Computed values

adsorbate-free Rh(111), surface Rh atom (bonded to 9 Rh, and to C and Al of the adsorbate; 0.2 Å above the adsorbate-free surface's top heavy atom) beside intact adsorbed AlMeCl2, adsorbate coverage of 1.01 per nm² by RPBE ΔSCF on r2SCAN+rVV10 geometries (remark: its lab check passed, but had no case like this) => Rh 3d5/2 BE (vs. EF, one-point calibration to experiment) 307.16 eV, ΔBE(Rh 3d5/2) vs. the substrate peak -0.06 eV